DFT results

We ran transition-state theory on r2SCAN+rVV10 on a single Cu adatom at a B-type step on Cu(111) with 50% Zn in the edge row, at every other site (remark: this method missed its lab check on barriers; the added element's arrangement is assumed) and found that its rate per path of descending the step by a hop (25 °C) is 140 s⁻¹, its rate per path of descending the step by a hop (100 °C) is 16000 s⁻¹, its rate per path of descending the step by a hop (250 °C) is 3.5e+06 s⁻¹ and its rate per path of descending the step by a hop (400 °C) is 6.8e+07 s⁻¹.